Computed values

## clean (111) surface of rhodium, F atom (bonded to N; one of 3 alike) of intact adsorbed NF3, at a coverage of 1.01/nm²
r2SCAN+rVV10 results
remark: at best metastable, as a reacted form is lower
d(F–N): 1.41 Å
z − z(top heavy atom of the adsorbate-free surface): 2.8 Å

## gallium nitride (GaN), F interstitial, charge state +1, C1 symmetry
r2SCAN meta-GGA results
fluorine–nitrogen bond distance in the defect center: 1.517 Å
net integrated spin magnetization: 0 μ_B